Calculations on Ga2TaNbN4 in P-6m2 (P-6m2 configuration, 20% heteroatomic pairs) with DFT (PBE) yield an energy relative to the P-6m2 order with 40% unlike pairs of 131.6 meV/atom.